| Formula | Symmetry | Functional | Result |
|---|---|---|---|
| Ti5Te4 | I4/m, No. 87 | r2SCAN meta-GGA | avg. Bader vol. (Ti) 13.2 Å3; avg. Bader vol. (Te) 35.6 Å3 |
| K2CeBr2Cl4 | C2/m, No. 12 | r2SCAN+rVV10 | avg. Bader vol. (K) 22.8 Å3; avg. Bader vol. (Ce) 17.7 Å3; avg. Bader vol. (Br) 40.1 Å3; avg. Bader vol. (Cl) 34.3 Å3 |
| NiZr4S8 | C2/m, No. 12 | r2SCAN meta-GGA | avg. Bader vol. (Ni) 11.1 Å3; avg. Bader vol. (Zr) 12.5 Å3; avg. Bader vol. (S) 25.5 Å3 |
| KCoFe(PO4)2 | P21/c, No. 14 | r2SCAN+U | avg. Bader vol. (K) 20.3 Å3; avg. Bader vol. (Co) 9.4 Å3; avg. Bader vol. (Fe) 8.6 Å3; avg. Bader vol. (P) 2.8 Å3; avg. Bader vol. (O) 15.4 Å3 |
| SrRuCuGe2 | I-4m2, No. 119 | r2SCAN meta-GGA | avg. Bader vol. (Sr) 18.1 Å3; avg. Bader vol. (Ru) 20.4 Å3; avg. Bader vol. (Cu) 14.5 Å3; avg. Bader vol. (Ge) 21.0 Å3 |
| Na3Pu3SnS8 | R-3m, No. 166 | r2SCAN meta-GGA | avg. Bader vol. (Na) 9.5 Å3; avg. Bader vol. (Pu) 20.6 Å3; avg. Bader vol. (Sn) 15.3 Å3; avg. Bader vol. (S) 32.8 Å3 |
| ScNiRu2B | P4/mmm, No. 123 | r2SCAN meta-GGA | avg. Bader vol. (Sc) 9.9 Å3; avg. Bader vol. (Ni) 12.8 Å3; avg. Bader vol. (Ru) 17.6 Å3; avg. Bader vol. (B) 6.8 Å3 |
| Fe(BF4)F | C2/c, No. 15 | r2SCAN+U | avg. Bader vol. (Fe) 10.1 Å3; avg. Bader vol. (B) 1.0 Å3; avg. Bader vol. (F) 15.3 Å3 |
| La6Au2Al | Immm, No. 71 | r2SCAN meta-GGA | avg. Bader vol. (La) 30.3 Å3; avg. Bader vol. (Au) 32.8 Å3; avg. Bader vol. (Al) 38.7 Å3 |
| Y8CoSn2 | C2/m, No. 12 | r2SCAN meta-GGA | avg. Bader vol. (Y) 24.1 Å3; avg. Bader vol. (Co) 35.0 Å3; avg. Bader vol. (Sn) 44.5 Å3 |
| MnAuGa | Immm, No. 71 | r2SCAN meta-GGA | avg. Bader vol. (Mn) 12.3 Å3; avg. Bader vol. (Au) 21.9 Å3; avg. Bader vol. (Ga) 14.6 Å3 |
| Ba3Zn | Pnma, No. 62 | r2SCAN meta-GGA | avg. Bader vol. (Ba) 48.0 Å3; avg. Bader vol. (Zn) 54.0 Å3 |
| TlDyS2 | R-3m | r2SCAN+rVV10 | avg. Bader vol. (Tl) 29.2 Å3; avg. Bader vol. (Dy) 15.6 Å3; avg. Bader vol. (S) 28.8 Å3 |
| RhPd | R-3m, No. 166 | r2SCAN meta-GGA | avg. Bader vol. (Rh) 14.0 Å3; avg. Bader vol. (Pd) 14.6 Å3 |
| Ca2Ru5B4 | Fmmm, No. 69 | r2SCAN meta-GGA | avg. Bader vol. (Ca) 12.8 Å3; avg. Bader vol. (Ru) 17.5 Å3; avg. Bader vol. (B) 9.6 Å3 |
| MnPd2Te6 | C2/m | r2SCAN+rVV10 | avg. Bader vol. (Mn) 12.3 Å3; avg. Bader vol. (Pd) 17.7 Å3; avg. Bader vol. (Te) 32.1 Å3 |
| C18H13BrS | P-1, No. 2 | r2SCAN+rVV10 | avg. Bader vol. (C) 10.5 Å3; avg. Bader vol. (H) 6.7 Å3; avg. Bader vol. (S) 24.0 Å3; avg. Bader vol. (Br) 34.3 Å3 |
| FrNa2SbS4 | I-42m, No. 121 | r2SCAN+rVV10 | avg. Bader vol. (Fr) 41.0 Å3; avg. Bader vol. (Na) 11.2 Å3; avg. Bader vol. (Sb) 18.9 Å3; avg. Bader vol. (S) 39.2 Å3 |
| Y4CoIn | C2/c, No. 15 | r2SCAN meta-GGA | avg. Bader vol. (Y) 22.1 Å3; avg. Bader vol. (Co) 29.4 Å3; avg. Bader vol. (In) 46.6 Å3 |
| Au3In2Bi2 | C2/m | r2SCAN+rVV10 | avg. Bader vol. (Au) 23.9 Å3; avg. Bader vol. (In) 22.4 Å3; avg. Bader vol. (Bi) 27.9 Å3 |
| Nb2RhPt9 | P4/mmm | r2SCAN meta-GGA | avg. Bader vol. (Nb) 11.5 Å3; avg. Bader vol. (Rh) 14.2 Å3; avg. Bader vol. (Pt) 16.4 Å3 |
| LiSbSiO5 | C2/c | r2SCAN meta-GGA | avg. Bader vol. (Li) 3.3 Å3; avg. Bader vol. (Sb) 8.5 Å3; avg. Bader vol. (Si) 2.8 Å3; avg. Bader vol. (O) 15.6 Å3 |
| SrZrBi3 | Pbcm, No. 57 | r2SCAN+rVV10 | avg. Bader vol. (Sr) 21.1 Å3; avg. Bader vol. (Zr) 17.3 Å3; avg. Bader vol. (Bi) 39.8 Å3 |
| RbK2CdF5 | Immm, No. 71 | r2SCAN meta-GGA | avg. Bader vol. (Rb) 27.8 Å3; avg. Bader vol. (K) 19.6 Å3; avg. Bader vol. (Cd) 13.5 Å3; avg. Bader vol. (F) 17.0 Å3 |